Simulation summary

Compound	Space group	System	Functional	Remark	m_loc(Mn defect), sign relative to the total moment of the cell [Bohr magnetons]
Au	Fm-3m	Mn on Au's site	RPBE	-	4.23
Al2Cu	I4/mcm	Mn substituting for Cu	PBEsol	it's magnetic in only some functionals	1.67
MoSi2	I4/mmm	Mn on Si's site	RPBE	-	3.50
NiSi	Pnma	Mn substituting for Si	PBEsol	-	3.58
NiAl	Pm-3m	Mn on Al's site	RPBE	-	3.46
AlRu	Pm-3m	Mn substituting for Ru	PBEsol	-	2.88
Rh	Fm-3m	Mn on a lattice site	RPBE	-	3.27